Simulation summary

When an O atom (bonded to 1 In, 1 Ga and 1 Zn; 3.45 Å from the defect) at an O vacancy (charge +2; the missing O was bonded to 2 Ga and 1 Zn; nearest metals Zn at 2.2 Å, In at 2.5 Å, Ga at 2.7 Å, Ga at 3.0 Å and Zn at 3.2 Å) in amorphous indium gallium zinc oxide with an atomic ratio of In:Ga:Zn = 2:3:1 is calculated with r²SCAN (remark: such values missed their lab check; a learned potential made the glass), the ¹⁷O quadrupole coupling constant (C_Q) is -2.38 MHz and the electric field gradient asymmetry parameter is 0.78.
When an O atom (neighbours Zn at 2.01 Å (which has 4 O), Zn at 2.04 Å (4 O), In at 2.13 Å (5 O), In at 2.15 Å (5 O); 3.94 Å from the defect) at an O vacancy holding one H (charge +1; as H on metal; the missing O was bonded to 3 In; nearest metals In at 1.9 Å, In at 2.3 Å, In at 2.6 Å, Zn at 3.3 Å and Zn at 3.3 Å) in amorphous In-Zn mixed oxide with a molar In-to-Zn ratio of 1:1 is calculated with LAK on r2SCAN geometries (remark: such values missed their lab check; a learned potential made the glass; includes a lasting rearrangement of the glass), the ¹⁷O quadrupole coupling constant (C_Q) is 2.97 MHz and the electric field gradient asymmetry parameter is 0.52.
We ran r²SCAN on an O atom (bonded to 2 In and 1 Ga; to 3 In and 1 Ga without the defect; 1.78 Å from the defect) at an O vacancy (charge +2; the missing O was bonded to 2 In and 1 Ga; nearest metals Ga at 2.0 Å, In at 2.3 Å, In at 2.5 Å, Ga at 2.7 Å and In at 3.0 Å) in amorphous In-Ga mixed oxide with a molar In-to-Ga ratio of 2:1 (remark: such values missed their lab check; a learned potential made the glass) and found that its ¹⁷O quadrupole coupling constant (C_Q) is 4.83 MHz and its electric field gradient asymmetry parameter is 0.32.
We ran LAK on r2SCAN geometries on an O atom (neighbours In at 2.08 Å (which has 5 O), In at 2.18 Å (5 O), In at 2.24 Å (6 O), In at 2.53 Å (6 O); 1.98 Å from the defect) at an O vacancy (charge +2; the missing O was bonded to 3 In; nearest metals In at 2.0 Å, In at 2.0 Å, In at 2.2 Å, In at 3.4 Å and In at 3.4 Å) in amorphous In-Zn mixed oxide with a molar In-to-Zn ratio of 2:1 (remark: such values missed their lab check; a learned potential made the glass) and found that its ¹⁷O quadrupole coupling constant (C_Q) is -3.14 MHz and its electric field gradient asymmetry parameter is 0.60.
We ran HSE06 on r2SCAN geometries on an O atom (bonded to 2 In and 2 Zn; 2.73 Å from the defect) at interstitial H (charge +1; as a hydroxyl; nearest metals Zn at 2.4 Å, Zn at 2.5 Å, In at 2.6 Å, In at 2.7 Å and In at 2.7 Å) in amorphous In-Zn mixed oxide with a molar In-to-Zn ratio of 1:3 (remark: such values missed their lab check; a learned potential made the glass) and found that its ¹⁷O quadrupole coupling constant (C_Q) is 2.05 MHz.
We ran LAK on r2SCAN geometries on an O atom (bonded to 4 In; 2.76 Å from the defect) at an O vacancy holding two H (charge +2; as one H on metal and a hydroxyl; the missing O was bonded to 2 Ga and 1 Zn; nearest metals Ga at 1.8 Å, Zn at 1.9 Å, Ga at 2.8 Å, Ga at 3.2 Å and In at 3.5 Å) in amorphous indium gallium zinc oxide with an atomic ratio of In:Ga:Zn = 10:1:1 (remark: such values missed their lab check; a learned potential made the glass) and found that its ¹⁷O quadrupole coupling constant (C_Q) is 3.07 MHz.
We ran r2SCAN with semicore states on an O atom (bonded to 3 Ga at 1.82 to 1.96 Å) in amorphous Ga-Zn mixed oxide with a molar Ga-to-Zn ratio of 5:1 (defect-free, quenched sample 4) (remark: such values missed their lab check; a learned potential made the glass) and found that its ¹⁷O quadrupole coupling constant (C_Q) is 6.08 MHz.
We ran HSE06 on r2SCAN geometries on an O atom (bonded to 1 Ga and 2 Zn; 3.99 Å from the defect) at an O vacancy (charge 0; the missing O was bonded to 1 In, 1 Ga and 1 Zn; nearest metals Ga at 1.6 Å, Zn at 1.8 Å, In at 2.5 Å, Zn at 3.2 Å and Ga at 3.3 Å) in amorphous indium gallium zinc oxide with an atomic ratio of In:Ga:Zn = 1:2:1 (remark: such values missed their lab check; a learned potential made the glass) and found that its ¹⁷O quadrupole coupling constant (C_Q) is 5.45 MHz.
When an O atom (bonded to 2 In and 2 Zn at 1.90 to 2.61 Å) in amorphous In-Zn mixed oxide with a molar In-to-Zn ratio of 1:2 (defect-free, quenched sample 3) is calculated with LAK on r2SCAN geometries (remark: such values missed their lab check; a learned potential made the glass), the ¹⁷O quadrupole coupling constant (C_Q) is 2.78 MHz.
When an O atom (bonded to 4 In; 3.93 Å from the defect) at an O vacancy with one H 2.6 Å away (charge -1; as H on metal; the missing O was bonded to 3 In and 1 Zn; the metals nearest to the vacant site are In at 1.8 Å, Zn at 2.3 Å, In at 2.3 Å, In at 2.6 Å and Zn at 2.8 Å) in amorphous indium gallium zinc oxide with an atomic ratio of In:Ga:Zn = 2:1:3 is calculated with r²SCAN (remark: such values missed their lab check; a learned potential made the glass; it may ionize in a larger cell; metals trap two of the electrons, and in HSE06 such forms are almost never as stable as charge +1), the ¹⁷O quadrupole coupling constant (C_Q) is -2.38 MHz and the electric field gradient asymmetry parameter is 0.61.
We ran LAK on r2SCAN geometries on an O atom (bonded to 1 In, 1 Ga and 1 Zn; to 2 In, 1 Ga and 1 Zn without the defect; 3.01 Å from the defect) at an O vacancy holding one H (charge -1; as H on metal; the missing O was bonded to 2 In and 2 Zn; nearest metals Zn at 1.8 Å, Zn at 2.0 Å, In at 2.1 Å, In at 2.6 Å and Zn at 3.8 Å) in amorphous InGaZnO4 (remark: such values missed their lab check; a learned potential made the glass; it may ionize in a larger cell; metals trap two of the electrons, and in HSE06 such forms are almost never as stable as charge +1) and found that its ¹⁷O quadrupole coupling constant (C_Q) is 4.61 MHz.
When an O atom (bonded to 2 In and 1 Zn; 2.70 Å from the defect) at two interstitial H from a split H2 (charge 0; as one H on metal and a hydroxyl; the metals nearest to either H are In at 1.8 Å, Zn at 2.3 Å, Zn at 2.4 Å, In at 2.8 Å and In at 2.8 Å) in amorphous In-Zn oxide (In:Zn = 5:1) is calculated with r²SCAN (remark: such values missed their lab check; a learned potential made the glass), the ¹⁷O quadrupole coupling constant (C_Q) is 5.51 MHz and the electric field gradient asymmetry parameter is 0.53.
We ran r²SCAN on an O atom (bonded to 1 In and 3 Zn; 2.88 Å from the defect) at an O vacancy holding one H (charge -1; as H on metal; the missing O was bonded to 2 In and 2 Zn; nearest metals Zn at 1.8 Å, In at 2.3 Å, In at 2.4 Å, Zn at 2.7 Å and Zn at 3.6 Å) in amorphous In-Zn mixed oxide with a molar In-to-Zn ratio of 1:5 (remark: such values missed their lab check; a learned potential made the glass; it may ionize in a larger cell; metals trap two of the electrons, and in HSE06 such forms are almost never as stable as charge +1) and found that its ¹⁷O quadrupole coupling constant (C_Q) is 1.86 MHz and its electric field gradient asymmetry parameter is 0.63.
We ran LAK on r2SCAN geometries on an O atom (bonded to 3 In; 3.58 Å from the defect) at interstitial H (charge -1; as a hydroxyl; nearest metals In at 2.6 Å, In at 2.7 Å, In at 2.7 Å, In at 2.8 Å and In at 2.9 Å) in amorphous In2O3 (remark: such values missed their lab check; a learned potential made the glass; it may ionize in a larger cell; metals trap two of the electrons, and in HSE06 such forms are almost never as stable as charge +1; includes a lasting rearrangement of the glass) and found that its ¹⁷O quadrupole coupling constant (C_Q) is 5.00 MHz.
When an O atom (bonded to 2 In and 1 Ga; 2.83 Å from the defect) at interstitial H (charge +1; as a hydroxyl; nearest metals In at 2.7 Å, In at 2.7 Å, In at 2.8 Å, Ga at 3.1 Å and In at 3.5 Å) in amorphous In-Ga mixed oxide with a molar In-to-Ga ratio of 3:1 is calculated with r²SCAN (remark: such values missed their lab check; a learned potential made the glass), the ¹⁷O quadrupole coupling constant (C_Q) is 4.10 MHz and the electric field gradient asymmetry parameter is 0.64.
We ran r²SCAN on an O atom (bonded to 2 Ga and 1 Zn; 3.65 Å from the defect) at interstitial H (charge +1; as a hydroxyl; nearest metals Ga at 2.4 Å, Zn at 2.4 Å, Zn at 2.5 Å, Zn at 2.9 Å and Zn at 3.0 Å) in amorphous Ga-Zn oxide (Ga:Zn = 1:2) (remark: such values missed their lab check; a learned potential made the glass; includes a lasting rearrangement of the glass) and found that its ¹⁷O quadrupole coupling constant (C_Q) is 4.49 MHz and its electric field gradient asymmetry parameter is 0.39.
We ran r²SCAN on an O atom (bonded to 2 In and 1 Ga; to 2 In, 1 Ga and 1 Zn without the defect; 3.07 Å from the defect) at interstitial H (charge -1; as H on metal; nearest metals Zn at 1.7 Å, Zn at 1.7 Å, In at 3.2 Å, In at 3.2 Å and Zn at 3.5 Å) in amorphous In-Ga-Zn oxide (In:Ga:Zn = 2:1:2) (remark: such values missed their lab check; a learned potential made the glass; usually not the lowest form at this charge) and found that its ¹⁷O quadrupole coupling constant (C_Q) is 2.34 MHz and its electric field gradient asymmetry parameter is 0.32.
When an O atom (bonded to 1 Ga and 3 Zn; 2.64 Å from the defect) at an O vacancy holding one H (charge +1; as H on metal; the missing O was bonded to 2 In and 2 Zn; nearest metals Zn at 1.9 Å, Zn at 2.0 Å, In at 2.2 Å, In at 2.4 Å and Ga at 3.3 Å) in amorphous In-Ga-Zn oxide (In:Ga:Zn = 5:1:3) is calculated with LAK on r2SCAN geometries (remark: such values missed their lab check; a learned potential made the glass), the ¹⁷O quadrupole coupling constant (C_Q) is 3.04 MHz.
When an O atom (bonded to 3 Ga at 1.82 to 1.98 Å) (the lower in coupling of 2 such) in amorphous form of Ga2O3 (defect-free, quenched sample 5) is calculated with r2SCAN with semicore states (remark: such values missed their lab check; a learned potential made the glass), the ¹⁷O quadrupole coupling constant (C_Q) is 4.60 MHz.
We ran LAK on r2SCAN geometries on an O atom (bonded to 2 In and 1 Zn; 2.64 Å from the defect) at an O vacancy with one H 3.4 Å away (charge -1; as H on metal; the missing O was bonded to 2 In, 1 Ga and 1 Zn; the metals nearest to the vacant site are In at 1.9 Å, In at 1.9 Å, In at 2.5 Å, Zn at 2.5 Å and Ga at 3.3 Å) in amorphous indium gallium zinc oxide with an atomic ratio of In:Ga:Zn = 3:1:1 (remark: such values missed their lab check; a learned potential made the glass; metals trap two of the electrons, and in HSE06 such forms are almost never as stable as charge +1) and found that its ¹⁷O quadrupole coupling constant (C_Q) is 4.08 MHz.
We ran HSE06 on r2SCAN geometries on an O atom (bonded to 1 Ga and 2 Zn; 3.73 Å from the defect) at an O vacancy (charge 0; the missing O was bonded to 2 Ga and 1 Zn; nearest metals Ga at 1.6 Å, Zn at 1.8 Å, Ga at 2.3 Å, Ga at 2.5 Å and Zn at 3.4 Å) in amorphous Ga-Zn mixed oxide with a molar Ga-to-Zn ratio of 2:1 (remark: such values missed their lab check; a learned potential made the glass) and found that its ¹⁷O quadrupole coupling constant (C_Q) is 4.19 MHz.
When an O atom (bonded to 2 In and 1 Ga at 1.82 to 2.17 Å) in amorphous In-Ga-Zn oxide (In:Ga:Zn = 4:1:1) (defect-free, quenched sample 5) is calculated with r2SCAN with semicore states (remark: such values missed their lab check; a learned potential made the glass), the ¹⁷O quadrupole coupling constant (C_Q) is 3.71 MHz.
When an O atom (bonded to 1 In and 2 Zn; 3.24 Å from the defect) at interstitial H (charge +1; as a hydroxyl; nearest metals Zn at 2.4 Å, In at 2.5 Å, Zn at 2.6 Å, Ga at 2.8 Å and Zn at 3.5 Å) in amorphous indium gallium zinc oxide with an atomic ratio of In:Ga:Zn = 1:3:2 is calculated with r²SCAN (remark: such values missed their lab check; a learned potential made the glass; the sign means little, as η is near 1), the ¹⁷O quadrupole coupling constant (C_Q) is 2.71 MHz and the electric field gradient asymmetry parameter is 1.
When an O atom (bonded to 2 Ga; 3.20 Å from the defect) at an O vacancy holding two H (charge 0; as two H on metals; the missing O was bonded to 3 Ga; nearest metals Ga at 1.9 Å, Ga at 1.9 Å, Ga at 2.1 Å, Ga at 3.1 Å and Ga at 3.6 Å) in amorphous In-Ga oxide (In:Ga = 1:5) is calculated with HSE06 on r2SCAN geometries (remark: such values missed their lab check; a learned potential made the glass), the ¹⁷O quadrupole coupling constant (C_Q) is 5.86 MHz.
When an O atom (neighbours Ga at 1.81 Å (which has 4 O), Ga at 1.85 Å (4 O), In at 2.52 Å (6 O); 2.66 Å from the defect) at interstitial H (charge -1; as H on metal; nearest metals Zn at 1.6 Å, Ga at 2.2 Å, Ga at 2.6 Å, Ga at 3.0 Å and Zn at 3.1 Å) in amorphous In-Ga-Zn oxide (In:Ga:Zn = 1:1:4) is calculated with r²SCAN (remark: such values missed their lab check; a learned potential made the glass; usually not the lowest form at this charge; includes a lasting rearrangement of the glass), the ¹⁷O quadrupole coupling constant (C_Q) is 4.11 MHz and the electric field gradient asymmetry parameter is 0.67.
When an O atom (bonded to 1 Ga and 3 Zn at 1.85 to 2.08 Å) in amorphous indium gallium zinc oxide with an atomic ratio of In:Ga:Zn = 1:3:6 (defect-free, quenched sample 5) is calculated with LAK on r2SCAN geometries (remark: such values missed their lab check; a learned potential made the glass), the ¹⁷O quadrupole coupling constant (C_Q) is -3.28 MHz.
We ran r2SCAN with semicore states on an O atom (bonded to 2 In and 2 Ga at 1.90 to 2.49 Å) in amorphous In-Ga mixed oxide with a molar In-to-Ga ratio of 1:2 (defect-free, quenched sample 6) (remark: such values missed their lab check; a learned potential made the glass) and found that its ¹⁷O quadrupole coupling constant (C_Q) is -3.45 MHz.
We ran LAK on r2SCAN geometries on an O atom (bonded to 3 Ga; 3.88 Å from the defect) at an O vacancy holding two H (charge 0; as two H on metals; the missing O was bonded to 1 In, 1 Ga and 1 Zn; nearest metals Ga at 1.8 Å, Zn at 1.9 Å, In at 2.2 Å, Ga at 3.2 Å and Ga at 3.5 Å) in amorphous indium gallium zinc oxide with an atomic ratio of In:Ga:Zn = 3:2:1 (remark: such values missed their lab check; a learned potential made the glass) and found that its ¹⁷O quadrupole coupling constant (C_Q) is 5.88 MHz.
We ran HSE06 on r2SCAN geometries on an O atom (bonded to 3 In and 1 Ga; to 2 In and 1 Ga without the defect; 3.66 Å from the defect) at two interstitial H from a split H2 (charge 0; as one H on metal and a hydroxyl; the metals nearest to either H are Zn at 1.6 Å, Zn at 1.9 Å, Ga at 2.3 Å, Zn at 2.5 Å and In at 2.7 Å) in amorphous indium gallium zinc oxide with an atomic ratio of In:Ga:Zn = 3:1:2 (remark: such values missed their lab check; a learned potential made the glass; includes a lasting rearrangement of the glass; the sign means little, as η is near 1) and found that its ¹⁷O quadrupole coupling constant (C_Q) is 2.73 MHz.
We ran LAK on r2SCAN geometries on an O atom (bonded to 1 In and 2 Ga at 1.84 to 2.18 Å) (the higher in coupling of 2 such) in amorphous In-Ga mixed oxide with a molar In-to-Ga ratio of 1:1 (defect-free, quenched sample 7) (remark: such values missed their lab check; a learned potential made the glass) and found that its ¹⁷O quadrupole coupling constant (C_Q) is 4.35 MHz.
When an O atom (bonded to 1 Ga and 3 Zn at 1.88 to 2.13 Å) in amorphous indium gallium zinc oxide with an atomic ratio of In:Ga:Zn = 1:1:2 (defect-free, quenched sample 8) is calculated with r2SCAN with semicore states (remark: such values missed their lab check; a learned potential made the glass), the ¹⁷O quadrupole coupling constant (C_Q) is -2.07 MHz.